DFT results

According to r²SCAN+rVV10, a single Mn adatom on Si(111), with one F on each top Si atom (remark: this method missed its lab check on barriers; functionals disagree on its spin; an idealized termination) has a ΔE_hop, easy direction of 0.170 eV. At the PBEsol level, a single W adatom on Ta(110) under 3% of biaxial compression (remark: not checked against measurements) shows a ΔE_hop, easy direction of 0.731 eV. According to r²SCAN+rVV10, Ag single adatom on one-layer WSe₂, 3% biaxial stretch (remark: this method missed its lab check on barriers) has a ΔE_hop, easy direction of 0.069 eV. According to RPBE, an Os monomer on Pt(111) (remark: the same calculation in r2SCAN+rVV10 missed its lab check on barriers) has a ΔE_hop, easy direction of 0.361 eV. At the r²SCAN+rVV10 level, isolated Mn(ads) on biaxially strained Al(111) (ε = −3%, compressive) (remark: not checked against measurements) shows a ΔE_hop, easy direction of 0.032 eV. According to HSE06//r²SCAN+rVV10, a single Ge adatom on bare GaN(10-10) (remark: the same calculation in r2SCAN+rVV10 missed its lab check on barriers; the adatom is metastable, as it's lower once it enters or rearranges the surface; assumes that the spin changes freely along the path) has a ΔE_hop, easy direction of 0.595 eV and a hopping barrier in the direction with the second-lowest diffusion barrier of 1.802 eV. At the r²SCAN+rVV10 level, a Sb monomer on W(110) (remark: this method missed its lab check on barriers) shows a ΔE_hop, easy direction of 0.683 eV. At the RPBE level, Sn/TiN(111) (single adatom, 1 ML NH adsorbed at next-layer N sites) (remark: the same calculation in r2SCAN+rVV10 missed its lab check on barriers; an idealized termination) shows a ΔE_hop, easy direction of 0.478 eV. According to PBEsol, Ti single adatom on one-layer MoS₂, 3% biaxial stretch (remark: the same calculation in r2SCAN+rVV10 missed its lab check on barriers; assumes that the spin changes freely along the path; functionals disagree on its spin) has a ΔE_hop, easy direction of 0.892 eV. According to PBEsol, an Ag monomer on Mo(211) (remark: the same calculation in r2SCAN+rVV10 missed its lab check on barriers) has a ΔE_hop, easy direction of 0.211 eV and a hopping barrier in the direction with the second-lowest diffusion barrier of 0.895 eV. At the rev-vdW-DF2 level, a single Si adatom on uncoated RuAl(110) (remark: the same calculation in r2SCAN+rVV10 missed its lab check on barriers) shows a ΔE_hop, easy direction of 1.237 eV. At the PBEsol level, isolated Ta(ads) on biaxially strained Cu(111) (ε = −3%, compressive) (remark: not checked against measurements) shows a ΔE_hop, easy direction of 0.039 eV. According to r²SCAN+rVV10, a single Fe adatom on Rh(100) (remark: this method missed its lab check on barriers; the program warned about an electronic state) has a ΔE_hop, easy direction of 0.933 eV and an activation barrier for atomic exchange between the adatom and the surface layer of 1.357 eV. According to HSE06//r²SCAN+rVV10, a single P atom adsorbed on monolayer 1T-PtSe₂ (remark: the same calculation in r2SCAN+rVV10 missed its lab check on barriers; the adatom is metastable, as it's lower once it enters or rearranges the surface; it may sink or react before it hops) has a ΔE_hop, easy direction of 1.181 eV. According to PBEsol, a lone Au atom adsorbed on Ag(111) with both in-plane lattice constants expanded by 1.5% (remark: not checked against measurements) has a ΔE_hop, easy direction of 0.095 eV. At the PBEsol level, a B monomer on Pd(100) (remark: the same calculation in r2SCAN+rVV10 missed its lab check on barriers; the saddle lies beneath the surface) shows a ΔE_hop, easy direction of 0.981 eV.